Al2PSb (space group P3m1), ε_[11-20] = -1.5%, uniaxial by PET-OMAD-S+D3(BJ) (machine-learned potential) => frequency of the lowest Γ-point optical mode (negative values denote imaginary frequencies) 60.43 cm⁻¹
In2Pt10CSe (space group Pmmm) by SevenNet-l3i5 (machine-learned potential) => frequency of the lowest Γ-point optical mode (negative values denote imaginary frequencies) -248.8 cm⁻¹
MoSSe (space group P-6m2), +6.75% [11-20]/[1-100] shear strain by r2SCAN+rVV10 => frequency of the lowest Γ-point optical mode (negative values denote imaginary frequencies) 26.17 cm⁻¹
rock-salt LiCl (space group Fm-3m), -1.6% uniaxial strain along [001] by DFT (PBEsol) => frequency of the lowest Γ-point optical mode (negative values denote imaginary frequencies) 197.3 cm⁻¹, average ε_∞ 3.093, n_∞ (orientational average) 1.759, optical birefringence (extraordinary minus ordinary) -0.006; vs observed: unstrained LiCl (Fm-3m): electronic permittivity = 2.79 (low temperature); unstrained LiCl (rocksalt, Fm-3m): refractive index = 1.66 (single crystal)
A-type yttrium(III) oxide (space group P-3m1) by DFT-LDA => frequency of the lowest Γ-point optical mode (negative values denote imaginary frequencies) 145.6 cm⁻¹, average ε_∞ 4.510; vs observed: Y2O3 (Ia-3): electronic permittivity = 3.64
LaIrP (space group I41md), -2.25% biaxial strain in the (110) plane by r2SCAN meta-GGA => frequency of the lowest Γ-point optical mode (negative values denote imaginary frequencies) 75.68 cm⁻¹
TiRuS4 (space group Cmmm) by PET-OMat-S (machine-learned potential) => frequency of the lowest Γ-point optical mode (negative values denote imaginary frequencies) 27.89 cm⁻¹
WZ gallium monoarsenide by r2SCAN+D3(BJ)-ATM => frequency of the lowest Γ-point optical mode (negative values denote imaginary frequencies) 60.09 cm⁻¹